Compound & Symmetry & Case & Theory & Result \\
\hline
Mg$_{2}$CdZnO$_{4}$ & P4mm, tetragonal & - & PW91 & stiffness matrix element C13 99.03 GPa; stiffness matrix element C33 184.3 GPa; stiffness matrix element C44 76.14 GPa \\
LiAgH$_{2}$ & R$\bar{3}$m, rhombohedral & - & PBE+D3 & stiffness matrix element C13 14.45 GPa; stiffness matrix element C33 100.8 GPa; stiffness matrix element C44 8.60 GPa; ν$_{VRH}$ 0.292; aggregate compressional wave velocity V$_{P}$ 3.526 km/s; polycrystalline shear wave velocity 1.909 km/s \\
In$_{3}$AlO$_{6}$ & R3, rhombohedral & - & PBEsol & stiffness matrix element C13 107.4 GPa; stiffness matrix element C33 233.1 GPa; stiffness matrix element C44 70.49 GPa; ν$_{VRH}$ 0.310; aggregate compressional wave velocity V$_{P}$ 6.447 km/s; polycrystalline shear wave velocity 3.386 km/s \\
MoTiN$_{2}$ & P4/mmm, tetragonal & - & PBEsol & stiffness matrix element C13 161.2 GPa; stiffness matrix element C33 644.9 GPa; stiffness matrix element C44 105.6 GPa; ν$_{VRH}$ 0.320; aggregate compressional wave velocity V$_{P}$ 8.307 km/s; polycrystalline shear wave velocity 4.276 km/s \\
In3GaSe4 & P3m1 & - & PBE+D3(BJ) & stiffness matrix element C13 11.36 GPa; stiffness matrix element C33 37.64 GPa; stiffness matrix element C44 8.53 GPa \\
MgZnSe$_{2}$ & P3m1, trigonal & - & PBEsol & stiffness matrix element C13 38.81 GPa; stiffness matrix element C33 95.90 GPa; stiffness matrix element C44 14.71 GPa \\
NbRh & P4/mmm & - & r2SCAN & stiffness matrix element C13 179.1 GPa; stiffness matrix element C33 398.1 GPa; stiffness matrix element C44 111.4 GPa; ν$_{VRH}$ 0.346; aggregate compressional wave velocity V$_{P}$ 5.790 km/s; polycrystalline shear wave velocity 2.812 km/s \\
ZrHfN$_{2}$ & P4/mmm, tetragonal & - & PBEsol & stiffness matrix element C13 110.9 GPa; stiffness matrix element C33 611.9 GPa; stiffness matrix element C44 125.9 GPa; ν$_{VRH}$ 0.251; aggregate compressional wave velocity V$_{P}$ 6.884 km/s; polycrystalline shear wave velocity 3.970 km/s \\
zinc silicon nitride (ZnSiN$_{2}$) & P3m1, trigonal & - & PBE & stiffness matrix element C13 76.56 GPa; stiffness matrix element C33 366.5 GPa; stiffness matrix element C44 71.73 GPa \\
ScInN$_{2}$ & R$\bar{3}$m, rhombohedral & - & PBE & stiffness matrix element C13 84.83 GPa; stiffness matrix element C33 331.9 GPa; stiffness matrix element C44 77.35 GPa \\
Al$_{2}$PAs & R3m, rhombohedral & - & LDA & stiffness matrix element C13 41.42 GPa; stiffness matrix element C33 160.9 GPa; stiffness matrix element C44 40.42 GPa; ν$_{VRH}$ 0.262; H$_{V}$ (empirical estimate) 6.933 GPa; aggregate compressional wave velocity V$_{P}$ 6.735 km/s \\
CoZnTe$_{2}$ & R$\bar{3}$m, rhombohedral & - & PBE & stiffness matrix element C13 41.16 GPa; stiffness matrix element C33 65.55 GPa; stiffness matrix element C44 19.80 GPa; ν$_{VRH}$ 0.340; aggregate compressional wave velocity V$_{P}$ 3.424 km/s; polycrystalline shear wave velocity 1.687 km/s \\
PbCuPF & P4/mmm & - & PBEsol & stiffness matrix element C13 31.78 GPa; stiffness matrix element C33 310.8 GPa; stiffness matrix element C44 17.19 GPa; ν$_{VRH}$ 0.299; aggregate compressional wave velocity V$_{P}$ 3.899 km/s; polycrystalline shear wave velocity 2.086 km/s \\
ZrAl & P4/mmm, tetragonal & - & r2SCAN & stiffness matrix element C13 81.67 GPa; stiffness matrix element C33 154.9 GPa; stiffness matrix element C44 103.0 GPa; ν$_{VRH}$ 0.265; aggregate compressional wave velocity V$_{P}$ 6.103 km/s; polycrystalline shear wave velocity 3.450 km/s \\
InGa4As5 & I-4 & - & r2SCAN & stiffness matrix element C13 49.34 GPa; stiffness matrix element C33 109.2 GPa; stiffness matrix element C44 54.86 GPa; ν$_{VRH}$ 0.243; H$_{V}$ (empirical estimate) 6.512 GPa; aggregate compressional wave velocity V$_{P}$ 4.868 km/s \\
Ga$_{2}$AlAs$_{3}$ & P3m1, trigonal & - & PBEsol & stiffness matrix element C13 34.53 GPa; stiffness matrix element C33 142.5 GPa; stiffness matrix element C44 36.88 GPa \\
ZnCdSe$_{2}$ & P3m1, trigonal & - & PBEsol & stiffness matrix element C13 38.36 GPa; stiffness matrix element C33 105.3 GPa; stiffness matrix element C44 16.95 GPa; ν$_{VRH}$ 0.343; aggregate compressional wave velocity V$_{P}$ 3.864 km/s; polycrystalline shear wave velocity 1.890 km/s \\
chalcopyrite lithium gallium telluride & - & - & r2SCAN & stiffness matrix element C13 25.71 GPa; stiffness matrix element C33 43.26 GPa; stiffness matrix element C44 21.67 GPa; ν$_{VRH}$ 0.290; aggregate compressional wave velocity V$_{P}$ 3.275 km/s; polycrystalline shear wave velocity 1.781 km/s \\
CsRbH$_{2}$ & P4/mmm, tetragonal & - & PBEsol & stiffness matrix element C13 -1.16 GPa; stiffness matrix element C33 46.73 GPa; stiffness matrix element C44 5.88 GPa; ν$_{VRH}$ 0.201; aggregate compressional wave velocity V$_{P}$ 2.792 km/s; polycrystalline shear wave velocity 1.708 km/s \\
InGaS$_{2}$ & P$\bar{6}$m2, hexagonal & - & PBE+D3(BJ) & stiffness matrix element C13 12.95 GPa; stiffness matrix element C33 37.44 GPa; stiffness matrix element C44 10.66 GPa \\
CaIn$_{2}$Te$_{4}$ & I$\bar{4}$, tetragonal & - & PBEsol & stiffness matrix element C13 15.93 GPa; stiffness matrix element C33 12.15 GPa; stiffness matrix element C44 7.96 GPa; ν$_{VRH}$ 0.340; aggregate compressional wave velocity V$_{P}$ 2.200 km/s; polycrystalline shear wave velocity 1.083 km/s \\
Sc$_{2}$Ge$_{2}$Te$_{5}$ & P$\bar{3}$m1, trigonal & - & rVV10 & stiffness matrix element C13 20.44 GPa; stiffness matrix element C33 54.78 GPa; stiffness matrix element C44 16.91 GPa \\
Mg$_{2}$CdHg$_{2}$Te$_{5}$ & I$\bar{4}$m2, tetragonal & - & LDA & stiffness matrix element C13 37.27 GPa; stiffness matrix element C33 51.63 GPa; stiffness matrix element C44 19.16 GPa; ν$_{VRH}$ 0.355; aggregate compressional wave velocity V$_{P}$ 3.192 km/s; polycrystalline shear wave velocity 1.511 km/s \\
CsMgBi & P4/nmm, tetragonal & - & LDA & stiffness matrix element C13 13.32 GPa; stiffness matrix element C33 33.04 GPa; stiffness matrix element C44 6.63 GPa; ν$_{VRH}$ 0.268; aggregate compressional wave velocity V$_{P}$ 2.564 km/s; polycrystalline shear wave velocity 1.443 km/s \\
Zr$_{2}$CB & P4/mmm, tetragonal & same cell size and shape as Zr$_{2}$CN & r2SCAN & stiffness matrix element C13 128.8 GPa; stiffness matrix element C33 577.3 GPa; stiffness matrix element C44 120.2 GPa; ν$_{VRH}$ 0.267; aggregate compressional wave velocity V$_{P}$ 8.430 km/s; polycrystalline shear wave velocity 4.755 km/s \\
CoAuSn$_{2}$ & P$\bar{3}$m1, trigonal & - & PBE & stiffness matrix element C13 66.51 GPa; stiffness matrix element C33 187.9 GPa; stiffness matrix element C44 51.47 GPa; ν$_{VRH}$ 0.317; aggregate compressional wave velocity V$_{P}$ 3.898 km/s; polycrystalline shear wave velocity 2.018 km/s \\
AgCd & P$\bar{6}$m2, hexagonal & - & revPBE & stiffness matrix element C13 49.65 GPa; stiffness matrix element C33 129.5 GPa; stiffness matrix element C44 26.52 GPa; ν$_{VRH}$ 0.351; aggregate compressional wave velocity V$_{P}$ 3.314 km/s; polycrystalline shear wave velocity 1.587 km/s \\
HfSnSi$_{2}$O$_{8}$ & I$\bar{4}$m2, tetragonal & - & r2SCAN & stiffness matrix element C13 155.2 GPa; stiffness matrix element C33 480.3 GPa; stiffness matrix element C44 104.1 GPa \\
ZnGeCl6 & R-3 & - & PBE & stiffness matrix element C13 20.75 GPa; stiffness matrix element C33 70.74 GPa; stiffness matrix element C44 14.77 GPa; ν$_{VRH}$ 0.279; aggregate compressional wave velocity V$_{P}$ 3.786 km/s; polycrystalline shear wave velocity 2.097 km/s \\
delta-WN & P-6m2 & - & PBE & stiffness matrix element C13 259.3 GPa; stiffness matrix element C33 692.3 GPa; stiffness matrix element C44 106.9 GPa \\
SnSi13 & R3 & - & PBEsol & stiffness matrix element C13 42.53 GPa; stiffness matrix element C33 180.7 GPa; stiffness matrix element C44 51.93 GPa; ν$_{VRH}$ 0.234; H$_{V}$ (empirical estimate) 8.649 GPa; aggregate compressional wave velocity V$_{P}$ 7.739 km/s \\
AsCuS$_{2}$ & P3m1, trigonal & - & PBEsol & stiffness matrix element C13 63.58 GPa; stiffness matrix element C33 156.5 GPa; stiffness matrix element C44 33.75 GPa; ν$_{VRH}$ 0.313; aggregate compressional wave velocity V$_{P}$ 5.464 km/s; polycrystalline shear wave velocity 2.849 km/s \\